DFT results

Formula	Space group	Case	Functional	Remark	Result
AsTaO$_4$	Cmmm, no. 65	Cmmm symmetry prior to relaxation	MACE-MPA-0+D3(BJ) (machine-learned potential)	-	energy of formation -2.15 eV/atom
MgZn$_5$S$_6$	Cm, no. 8	-	DFT-PBE	-	volume 20.7 Å³/atom
Mo$_2$SSe$_3$	P3m1, no. 156	shear strain of +4.5% between the [1$\bar{1}$00] and [11$\bar{2}$0] directions	DFT (LDA)	-	hole mass (harmonic mean over directions) 0.891 m_e; energy relative to the unstrained cell 9.341 meV/atom; shear stress 3.501 GPa
Al$_4$PAs$_3$	Amm2, no. 38	+0.75% (001) biaxial strain	PET-OMat-S+D3(BJ) (machine-learned potential)	-	volume 22.3 Å³/atom
C54-titanium disilicide	-	+1.5% (001) biaxial strain	DFT-PBE	-	longest distance from Si to its first shell of neighbours 2.843 Å; strain normal to the (001) plane -0.362 %
Si$_2$GeN$_4$	P2$_1$/m, no. 11	-	DFT-PBEsol	without LO-TO splitting	top optical phonon 1010 cm-1
MoPtSi	I4mm, no. 107	-	DFT (LDA)	doubtful: it includes the strain energy of another functional's geometry	energy of formation -0.28 eV/atom
Zn$_6$GaAl$_3$O$_{12}$	Cm, no. 8	+2% (001) biaxial strain	DFT-r2SCAN	-	volume 10.9 Å³/atom
Fe$_2$CoPd$_2$Ni$_3$	C2/m, no. 12	+0.8% (010) biaxial strain	SevenNet-0 (machine-learned potential)	-	volume 12.3 Å³/atom
rhombohedral elemental antimony	-	pressurized to 3 GPa	DFT-PBE	doubtful	density of states within about 0.2 eV of the Fermi level 0.084 states/eV per atom
Pb5S3Se2	R-3m	+3% biaxial strain in the (0001) plane	DFT-PBE	doubtful: the gap is so narrow that the bands may be crossed or inverted	calculated smallest direct gap 0.357 eV
HfTi2SiO8	Pm	-	DFT-PBEsol	-	mean electron mass 1.08 m_e
Hf$_2$ZrTiO$_8$	P2/m, no. 10	uniaxial strain ∥ [001]: +1.5%, transverse dimensions constant	DFT-PBEsol	-	mean distance to the nearest neighbour 2.036 Å; shortest distance from Hf to its first shell of neighbours 2.065 Å; longest distance from Hf to its first shell of neighbours 2.098 Å
AuAlZr$_2$O$_6$	Pmm2, no. 25	-	DFT-PBEsol	-	energy of formation -2.47 eV/atom
Ge$_3$SiO$_8$	C2/m, no. 12	uniaxially strained by -1.6% along [001]	rev-vdW-DF2	-	volume 9.1 Å³/atom
Zr$_2$NiP	P2$_1$/m, no. 11	+0.8% (001) biaxial strain	DFT-PBE	-	volume 17.0 Å³/atom